{"formula": "Co", "sg": "Fm-3m", "case": "solute Al on the (111) surface, unreconstructed, with the B step (close-packed, with a triangular microfacet), on the vicinal (332) surface with terraces 11.3 Å wide, one Al per 7.3 Å of step, with Al attached to the step as an adatom", "xc": "DFT-PBEsol", "remark": "converged only to about 0.04 eV", "work-function shift Δφ with respect to the clean surface [eV]": -0.05}